Computed values

## orthorhombic La4As3S (space group Cmmm)
r2SCAN+rVV10 results
mean Bader basin volume (La): 22.9 Å³
mean Bader basin volume (As): 34.9 Å³
mean Bader basin volume (S): 30.7 Å³

## monoclinic Tl2PbUSe4 (space group P2/m)
r2SCAN+rVV10 results
formation energy: -0.94 eV/atom

## hexagonal Cs3B6H12S4Br (space group P6_3mc)
HSE06 results
calculated least direct gap: 6.08 eV
calculated band gap with spin-orbit coupling: 5.96 eV

## monoclinic ordered Sr1.5Ca3.5Ag2 (space group C2/m)
r²SCAN results
volume: 35.4 Å³/atom